Calculated properties

With r2SCAN meta-GGA, we obtain for Ca3Pd4Ge4 in Immm a nearest neighbours (Ge–Ge) of 2.41 Å, a nearest neighbours (Pd–Ge) of 2.44 Å, a nearest neighbours (Ca–Ge) of 3.18 Å and a nearest neighbours (Ca–Pd) of 3.21 Å.